Computed values

| crystal | symmetry | system | method | remark | highest optical phonon frequency at Γ [1/cm] |
|---|---|---|---|---|---|
| GaAlS2 | Pnma | - | PET-OMat-S (machine-learned potential) | without LO-TO splitting | 503 |
| Mo₂TiSi₃ (molybdenum titanium silicide) | Amm2, #38 | -0.75% uniaxial strain along [010] | hybrid DFT (HSE06) | without LO-TO splitting | 409 |